1. tetragonal SnHgAs2 (space group I-42d, #122), substitutional Sb impurity at the Sn site, site fraction 1/8: r2SCAN+rVV10 substitution energy 1.04 eV
2. Fr2NbSeBr5 (space group I4mm), (100) surface, 3.8 Å film: r²SCAN electron affinity 4.35 eV
3. orthorhombic MgGe2O5 (space group Pbam, #55): SevenNet-0 (machine-learned potential) energy of formation -1.93 eV per atom
4. (010) orthorhombic VLiRb2S4 surface (space group Fddd, #70), d_slab = 9.8 Å: HSE06 electron affinity 3.73 eV